DFT results

SevenNet-0 (machine-learned potential) gives Hf3TiN4 (Pm-3m) ((111) in-plane biaxial strain of +2%) an atomic volume of 11 Å³ per atom.